First-principles data

YFe2GeP (I4mm) by r2SCAN meta-GGA => softest optical mode frequency at q = 0 (negative if unstable) 160.9 cm^-1
TaMn2Co3 (Cmmm) by MACE-MPA-0 (machine-learned potential) => softest optical mode frequency at q = 0 (negative if unstable) 81.82 cm^-1
AgTl2CrCl6 (C2/m) by DFT (PBEsol) => softest optical mode frequency at q = 0 (negative if unstable) 22.11 cm^-1
BaIrNiCu (R3m) by MACE-MPA-0 (machine-learned potential) => softest optical mode frequency at q = 0 (negative if unstable) 43.59 cm^-1
Mg5AgSn4 (P4/mmm) by PET-OMAD-S (machine-learned potential) => softest optical mode frequency at q = 0 (negative if unstable) 19.30 cm^-1
Hg2Zn3Se3Te2 (Cm) by DFT (PBEsol) => softest optical mode frequency at q = 0 (negative if unstable) 23.59 cm^-1
CoNi3 (P4/mmm) by PET-OMat-S (machine-learned potential) => softest optical mode frequency at q = 0 (negative if unstable) 152.5 cm^-1
ZrTiPd (I4mm) by DFT (PBEsol) => softest optical mode frequency at q = 0 (negative if unstable) 133.1 cm^-1